First-principles data

We ran r2SCAN+rVV10 on rhombohedral PbGa₅P₄ [R3m] and found that its density of states within about 0.2 eV of the Fermi energy is 0.088 states/eV per atom.
We ran DFT (PBEsol) on monoclinic TaVO₅ [P2/m] (at p = 5 GPa) and found that its lattice parameter along the a axis is 3.742 Å, its b-axis length is 3.603 Å, its c-axis lattice parameter is 12.41 Å, its ρ is 6.222 g/cm³, its mean nearest-neighbor separation is 1.822 Å and its minimum distance from V to its nearest neighbors is 1.722 Å.